{"compound": "NiO2F", "space_group": "C2221", "method": "r2SCAN meta-GGA", "Hill shear modulus [GPa]": 51.88, "VRH Young's modulus [GPa]": 135.6, "Poisson's ratio (Hill)": 0.306, "longitudinal sound speed in the polycrystalline material [km s⁻¹]": 6.172, "transverse sound velocity vt of the polycrystalline aggregate [km s⁻¹]": 3.261, "θD from the mean sound velocity [K]": 515.5}
{"compound": "LuSc5Se4S4", "space_group": "P-1", "method": "MACE-MPA-0 (machine-learned potential)", "Hill shear modulus [GPa]": 40.97, "VRH Young's modulus [GPa]": 98.55, "highest Gamma-point phonon wavenumber of the calculated cell [1/cm]": 295.4, "energy of mixing ΔE_mix (reference states: Sc3Se2S2 and Lu3Se2S2, both in space group C2/m) [meV/atom]": 0.022, "Poisson's ratio (Hill)": 0.203, "longitudinal sound speed in the polycrystalline material [km s⁻¹]": 4.893}
{"compound": "La2CoRh3Pt6", "space_group": "C2/m", "method": "SevenNet-0 (machine-learned potential)", "remark": "not the ground state", "Hill shear modulus [GPa]": 52.33, "VRH Young's modulus [GPa]": 141.7, "highest Gamma-point phonon wavenumber of the calculated cell [1/cm]": 249.5, "energy of mixing ΔE_mix (reference states: LaRh2Pt3 and LaCo2Pt3, both in space group Cmmm) [meV/atom]": -4.232, "Poisson's ratio (Hill)": 0.354, "longitudinal sound speed in the polycrystalline material [km s⁻¹]": 4.105}
{"compound": "PdNi5", "space_group": "P-6m2", "method": "MACE-MPA-0 (machine-learned potential)", "Hill shear modulus [GPa]": 77.71, "VRH Young's modulus [GPa]": 206.0, "stiffness matrix element C11 [GPa]": 317.9, "stiffness matrix element C12 [GPa]": 165.3, "stiffness matrix element C13 [GPa]": 118.1, "stiffness matrix element C33 [GPa]": 334.3}
{"compound": "LaAg2Sn2", "space_group": "P4/nmm", "method": "PET-OMAD-S (machine-learned potential)", "Hill shear modulus [GPa]": 15.50, "VRH Young's modulus [GPa]": 43.46, "stiffness matrix element C11 [GPa]": 87.01, "stiffness matrix element C12 [GPa]": 70.03, "stiffness matrix element C13 [GPa]": 61.09, "stiffness matrix element C33 [GPa]": 108.3}
{"compound": "Ta3Ti2WRu6", "space_group": "Imm2", "method": "PET-OMat-S (machine-learned potential)", "Hill shear modulus [GPa]": 92.40, "VRH Young's modulus [GPa]": 245.2, "highest Gamma-point phonon wavenumber of the calculated cell [1/cm]": 275.6, "energy of mixing ΔE_mix (reference states: Ta5WRu6 and Ti5WRu6, both in space group Immm) [meV/atom]": 24.45, "Poisson's ratio (Hill)": 0.327, "longitudinal sound speed in the polycrystalline material [km s⁻¹]": 5.290}
{"compound": "RbTl2F7", "space_group": "Cmmm", "method": "PET-MAD-S 1.6 (machine-learned potential)", "Hill shear modulus [GPa]": 22.53, "VRH Young's modulus [GPa]": 59.94, "Poisson's ratio (Hill)": 0.330, "longitudinal sound speed in the polycrystalline material [km s⁻¹]": 3.794, "transverse sound velocity vt of the polycrystalline aggregate [km s⁻¹]": 1.910, "θD from the mean sound velocity [K]": 248.7}
{"compound": "Pd2Ni3", "space_group": "R-3m", "method": "EAM (force field)", "Hill shear modulus [GPa]": 54.19, "VRH Young's modulus [GPa]": 145.2, "stiffness matrix element C11 [GPa]": 236.5, "stiffness matrix element C12 [GPa]": 113.6, "stiffness matrix element C13 [GPa]": 98.48, "stiffness matrix element C33 [GPa]": 262.7}